Calculated properties

monoclinic CuAu2FrSe2 (space group C2/m, monoclinic) (uniaxial strain ε = -1% along [010]) was studied in DFT-r2SCAN, where its lattice parameter along the a axis equals 9.242 Å, its b lattice parameter equals 6.492 Å, its c-axis length equals 6.495 Å, its density ρ equals 7.180 g cm⁻³, its mean nearest-neighbour (NN) spacing equals 2.586 Å and its shortest Fr–X distance (X in the first shell) equals 3.723 Å. Within DFT-r2SCAN, tetragonal ordered AgGa0.5Al0.5S2 (space group I-4, tetragonal) is found to have an electron effective mass m* of 0.22 m₀.